Computed values

clean GaN(10-10), band of the Ga-O stretch of OH bonded to Ga (one mode per cell) at the reacting site after the step H2O(g) → OH* + H* (at two bonded surface atoms (bare Ga and bare N)), 1.3 nm² cell by DFT-PBEsol (remark: the product may have lower forms) → harmonic wavenumber 646 cm-1
Ti (P63/mmc, hexagonal), aluminum atoms randomly occupying titanium lattice sites, 3.1 defects per 100 lattice sites by DFT-PBEsol → root-mean-square displacement of the atoms from their lattice sites 0.03 Å, largest principal strain against the perfect crystal at equal volume (in any cell, uncertain by up to 2 points) 0.4 %
gaseous MoCl4(PMe3)2, name: tetrachlorobis(trimethylphosphine)molybdenum by ωB97M-V//ωB97X-D3(BJ) (remark: not checked against measurements) → adiabatic ionization energy 7.40 eV, vertical electron affinity 2.52 eV, adiabatic electron affinity 2.90 eV, anion vertical detachment energy 3.09 eV
pristine rutile TiO2(110), etch step *OH + *OH → *O + H2O(g) (H2O forming from OH and a neighbouring OH; once the site has reacted with 2 HF), 1.15 nm² slab cell by r2SCAN+rVV10 (remark: not checked against measurements; a better way to the gas may need less; sensitive to the slab's thickness; the initial surface may have a lower form) → overall barrier (largest rise from any state to a later one, desorption included) 2.21 eV
amorphous 3:1:2 indium-gallium-zinc oxide, O atom (bonded to 1 In, 1 Ga and 1 Zn; 3.42 Å from the defect) at interstitial H (charge +1; as a hydroxyl; nearest metals Zn at 2.2 Å, Ga at 2.5 Å, Ga at 2.8 Å, Zn at 2.8 Å and In at 3.0 Å) by LAK on r2SCAN geometries (remark: such values missed their lab check; a learned potential made the glass) → quadrupole coupling C_Q of ¹⁷O 5.46 MHz
adsorbed F atom on TiN(100) with mixed N–Ti termination by rev-vdW-DF2 (remark: this method missed its lab check on binding energies) → harmonic free energy of adsorption at 10 Pa (200 °C) -4.50 eV, harmonic free energy of adsorption at 10 Pa (300 °C) -4.30 eV, harmonic free energy of adsorption at 10 Pa (400 °C) -4.09 eV
amorphous InGaZnO4 (6.9 OH/nm²), etch step *In + *OH + HF(g) + H2O(g) → *In-F + H2O(g) + H2O(g) (HF turning OH into H2O, with H2O as the proton's relay, with its F going to In), 1.16 nm² slab cell by HSE06-D3(BJ)//r2SCAN+rVV10 (remark: not checked against measurements; a barrierless path may exist; a higher saddle may lie on the way; one patch of a glass that a learned potential made; the saddle covers only a later part of the step; the saddle covers only part of the step; the surface is metastable, as it has a lower form) → reverse barrier (from the adsorbed products) 0.13 eV
5-layer stack of WS2 in AbA BaB CbC BaB AbA stacking, stacking listed bottom to top, anions in uppercase by r2SCAN+rVV10 (remark: not checked against measurements) → mean electrostatic potential at layer 2's atoms minus layer 1's (from the bottom) 7.5 mV, electron transfer upward from layer 1 to layer 2 -0.05 ×10¹² cm⁻², mean electrostatic potential at layer 3's atoms minus layer 2's (from the bottom) 55.5 mV, electron transfer upward from layer 2 to layer 3 -1.73 ×10¹² cm⁻², mean electrostatic potential at layer 4's atoms minus layer 3's (from the bottom) -55.5 mV, electron transfer upward from layer 3 to layer 4 1.73 ×10¹² cm⁻²